DFT results

[r²SCAN+rVV10] Bi2Mg5Te2 in P-4m2, (100) surface plane: γ_surf = 0.5 J m⁻²
[r²SCAN] Y3AlThGe3O14 in R-3m, (20-25) surface: γ_surf = 1.3 J m⁻²
[r²SCAN] Al3CoNi2Si4 in I4/mmm, (111) surface plane, no spin: γ_surf = 1.4 J m⁻²
[r²SCAN+rVV10] KLaOSb2Zn2 in P4/nmm, (001) surface plane: γ_surf = 0.2 J m⁻²